Calculated properties

- bare copper(111) versus amorphous SiO₂, OH coverage 4.1 nm⁻², initial uptake of tetrakis(dimethylamido)hafnium after the inhibitor pivalic acid (100 Pa; a full layer wherever it stays), precursor pressure of 10 Pa: transition-state theory on rev-vdW-DF2//r²SCAN+rVV10 (no better than guessing on published processes) (remark: this method missed its lab check on sticking probabilities; first steps on ideal surfaces, not a film's selectivity; one patch of a glass that a learned potential made; the slab has a lower form; this approach missed its lab check on selectivity; uptake on Cu(111) is rough; uptake on SiO2 may be too high) log10 of the uptake selectivity for Cu(111) over SiO₂ (ratio of rates) at 150 °C -12.7